First-principles data

* 1T-HfSe2 (P-3m1), biaxially strained by +1.6% in the (0001) plane, cell otherwise fixed: PBE+D3(BJ) E_strained − E_unstrained 5.280 meV per atom, average of the two in-plane principal stresses (tension taken as positive) 2.175 GPa